Simulation summary

When Cd single atom on a free-standing 1H-WS$_{2}$ monolayer with a single O-for-S substitution in the top S layer is calculated with r²SCAN+rVV10 (remark: this method missed its lab check), the binding energy (at its deepest site, against the free atom, positive if bound) is 0.38 eV, the energy relative to the free atom (at the transition state for passing through) is 7.95 eV, the energy relative to bulk Cd (at its deepest site) is 0.95 eV, the energy relative to bulk Cd (at the transition state for passing through) is 9.28 eV, the energy relative to an adatom on the pristine sheet (at its deepest site) is -0.17 eV and the energy relative to an adatom on the pristine sheet (at the transition state for passing through) is 8.17 eV.

We ran r2SCAN on Si/Ce co-doped tetragonal ZrO$_{2}$ (P42/nmc) with 3.12% Si and 3.12% Ce on the cation sites (σ = 0, single SQS configuration, Zr$_{30}$SiCeO$_{64}$) (remark: the same calculation in r2SCAN+rVV10 missed its lab check) and found that its energy relative to the polar Pca21 phase is -24.6 meV per formula unit.

We ran rev-vdW-DF2 on Ti_3 on bare Ge(100)-p(2×2) featuring buckled surface dimers, no passivation (lowest-energy structure found, surface reactions included) (remark: the same calculation in r2SCAN+rVV10 missed its lab check; an atom lies within the surface; it reacts with the surface, and a lower structure may well be missing) and found that its energy per atom relative to the bulk metal is 0.00 eV and its binding energy per atom against free atoms (positive if bound) is 5.38 eV.

When the gas-phase dissociative ionization e⁻ + LaCl2(OSiMe3) → LaCl2 + OSiMe3⁺ (rearranged) + 2 e⁻ is calculated with B2GP-PLYP-D3(BJ)//ωB97X-D3(BJ) (remark: not checked against measurements), the thermochemical threshold energy at 0 K is 11.68 eV.

When a single W adatom on W(110) with 25% of the surface-layer atoms replaced by Mo is calculated with transition-state theory on PBEsol with r²SCAN+rVV10's prefactor (remark: not checked against measurements; the added element's arrangement is assumed), the rate per path of hopping in the easiest direction (25 °C) is 0.00019 s⁻¹, the rate per path of hopping in the easiest direction (100 °C) is 0.31 s⁻¹, the rate per path of hopping in the easiest direction (250 °C) is 1400 s⁻¹ and the rate per path of hopping in the easiest direction (400 °C) is 150000 s⁻¹.

We ran HSE06 on a defect pair of a barium-for-hafnium substitution and a tungsten-for-hafnium substitution in monoclinic hafnium dioxide (lowest-energy structure taken separately for each charge) (remark: the supercell may bias an open shell's anisotropy; not checked against measurements) and found that its lowest principal value of the elastic dipole (positive if it expands the crystal) (charge -2, Fermi level at the valence band top) is 18.2 eV, its middle principal value of the elastic dipole (positive if it expands the crystal) (charge -2, Fermi level at the valence band top) is 22.6 eV and its highest principal value of the elastic dipole (positive if it expands the crystal) (charge -2, Fermi level at the valence band top) is 34.7 eV.

When N on O's site next to a vacancy of La in hexagonal La2O3 (P-3m1) (charge -3, spin 1/2, on the O site with 6 La at a mean 2.73 Å, about C1 symmetry, nucleus: La with 6 O at 2.37 to 2.78 Å and 1 N at 2.42 Å, 2.42 Å from the atom with the most spin) is calculated with PBEsol on HSE06 geometries (remark: the isotropic part lacks core polarization), the isotropic ¹³⁹La hyperfine coupling a is 214 MHz and the axial ¹³⁹La hyperfine coupling b (A∥ = a + 2b) is 75.2 MHz.

When the ligand transfer F* + AlCl(CH3)2 → Cl* + AlF(CH3)2, which hands Cl to the added Zn atom (originally bonded to 5 F) on ZnF$_{2}$(110) with an extra ZnF$_{2}$ formula unit (1.65 nm² surface cell) is calculated with r²SCAN+rVV10, the zero-point correction to the activation barrier (from the adsorbed state) is -0.02 eV, the zero-point correction to the transition-state energy (relative to the separated reactants) is 0.04 eV and the zero-point correction to the adsorption energy before reaction is 0.06 eV.

When one Ne atom in amorphous phase of HfAl$_{2}$O$_{5}$ (most stable site in a single supercell, center 2.3 Å from the nearest unperturbed host atom, shortest guest–host distance d(Ne–O) = 2.46 Å) is calculated with r²SCAN+rVV10 (remark: not checked against measurements; a learned potential made the glass), the solution energy (from the free gas, negative if bound) is 0.45 eV and the zero-point correction to the solution energy is 0.04 eV.

We ran RPBE//r²SCAN+rVV10 on the etch step (*Si)3CF + F(g) → (*Si)2CF2 + *Si• (F• breaking the C-Si back bond, from the C side) on monolayer-F-covered 4H-SiC(000$\bar{1}$), one F per top-layer C atom (0.98 nm² surface cell) (remark: not checked against measurements; a ligand bridges two atoms, which the equation doesn't show; on the hexagonally stacked one of this polytype's two terraces) and found that its reaction energy (from the separated reactants to the product) is 0.19 eV.

We ran PBEsol on rescaled r²SCAN geometries on a suspended (0001)-oriented film, 3.02 nm in thickness, of MoP (molybdenum phosphide) (P$\bar{6}$m2) (19 atomic planes, Mo termination on each side, ordered F adsorption on the top surface at 5.5 atoms nm⁻², [1$\bar{1}$00] transport at 300 K) (remark: not checked against measurements) and found that its ballistic conductance per width is 23.1 G₀/nm, its ballistic conductance per cross-sectional area is 0.597 ×10¹⁵ S/m², its ratio to the bulk's ballistic conductance per area is 0.964, its ratio to the bulk's conductivity (at the same constant relaxation time) is 0.618 and its ratio to the clean film's ballistic conductance (along the same crystal direction) is 0.951.

When one impact of a neutral 50 eV Ar atom on pristine molybdenum (110) surface (normally incident, aimed 1.56 Å from one top-layer Mo atom and 1.68 Å from another, substrate temperature 0 K, depths relative to the highest substrate atom, negative above it) is calculated with r²SCAN molecular dynamics (remark: one trajectory, not a mean), the distance from the projectile to its nearest atom (at 27.9 fs) is 1.74 Å, the distance from the projectile to its nearest atom (at 34.2 fs) is 1.64 Å, the distance from the projectile to its nearest atom (at 38.5 fs) is 1.46 Å, the distance from the projectile to its nearest atom (at 48.8 fs) is 2.31 Å, the distance from the projectile to its nearest atom (at 75.6 fs) is 2.43 Å and the distance from the projectile to its nearest atom (at 111.1 fs) is 3.50 Å.